Computed values

Calculations on ordered CoNiGe0.5Si1.5 (Pm, no. 6) (under biaxial strain of -1.5% in the (100) plane) with GFN1-xTB (tight binding) yield a cell volume per atom of 12.8 Å³ per atom.
With Stillinger-Weber (force field), we obtain for Zn5HgSTe5 (Cm) a VRH shear modulus G of 22.86 GPa, a VRH-averaged elastic modulus E of 61.22 GPa, a Poisson's ratio from the Hill-averaged bulk and shear moduli of 0.339, a polycrystalline longitudinal elastic wave velocity vl of 3.954 km/s, an aggregate shear-wave velocity VS of 1.950 km/s and a Debye temperature from elastic constants of 215.8 K.
With PBE, we obtain for lutetium yttrium oxide (LuYO3) (P3m1, no. 156) a Debye temperature from elastic constants of 324.4 K.
With PBEsol, we obtain for S2SeZn3 (Cm, no. 8) (-1.6% uniaxial deformation along [100]) a computed bandgap of 1.73 eV.